Compound	Space group	Case	Theory	Remark	Isotropic part of the zinc-67 hyperfine coupling [MHz]	Axial hyperfine parameter b(⁶⁷Zn) (where A∥ = a + 2b) [MHz]
InGaZnO4 (indium gallium zinc oxide)	P2/m, no. 10	antisite Zn on the Ga sublattice, Ga and Zn ordered in rows, charge +1, spin 1, about Cs symmetry, nucleus: Zn with 5 O at 1.93 to 2.18 Å, part of the defect, 2.07 Å from the atom with the most spin	PBEsol on HSE06 geometries	the isotropic part lacks core polarization	-13.7	3.48
wurtzite zinc(II) oxide	P63mc, no. 186	pair made of a Mg substitutional on Zn and a Zn vacancy, charge +1, spin 3/2, about Cs symmetry, nucleus: Zn with 4 O at 1.94 to 2.00 Å, 2.0 Å from the atom with the most spin, mean of 2 alike, the lower in isotropic coupling's size of 2 such	r²SCAN on HSE06 geometries	the isotropic part lacks core polarization	-6.95	-0.68